First-principles data

With HSE06 hybrid DFT, we obtain for Ge6AsTe6Br3 (R3m, no. 160) a theoretical band gap of 1.05 eV.

With r2SCAN meta-GGA, we obtain for Sr2YBiSe5 (Cmc21, no. 36) a magnetic moment per atom of 0.00 μB per atom.

Calculations on C1b MnNiSb with r2SCAN meta-GGA yield an energy released on N2 uptake of 1.09 eV per molecule and a N2 mass uptake (step 1) of 6.0 %.

Calculations on NiCoIr2O6 (P-1) with r2SCAN+U yield a density ρ of 8.90 g/cm³ and an energy relative to the most stable decomposition products of 262 meV per atom.

Calculations on the (31-2) face of Pb2TiReO6 (C2/m, no. 12) with r2SCAN meta-GGA yield a γ_surf of 0.93 J/m2.

With r2SCAN+rVV10, we obtain for Ta2Te5 (P21/m, no. 11) a mean atomic volume of 27.7 Å³ per atom.

With r2SCAN meta-GGA, we obtain for Zn3Fe4S9 (P1, no. 1) a heat of formation of -0.65 eV per atom.

Calculations on InThMo2N5 (P-1, no. 2) with r2SCAN meta-GGA yield a magnetic moment per atom of 0.00 μB per atom.

With HSEsol, we obtain for Cs2SnGeCl6 (R3m, no. 160) a magnetic moment per atom of 0.00 μB per atom.

Calculations on the (10-12) face of La3Ni26 (P-3m1, no. 164) with r2SCAN meta-GGA yield a γ_surf of 1.82 J/m2.

With derived from G0W0 from HSE06, we obtain for Na4CdOF4 (I4/mmm, no. 139) a band gap increase from HSE06 to G0W0 of 0.83 eV.

With r2SCAN+U, we obtain for orthorhombic perovskite CaMnO3 a density ρ of 4.61 g/cm³ and an energy relative to the most stable decomposition products of 12 meV per atom.